Formula, System, Functional, E_form [eV]
gunningite (H2O5SZn), "Zn_{S}^× center, vs. pure elements, 36 atoms/cell", DFT (PBEsol), 9.58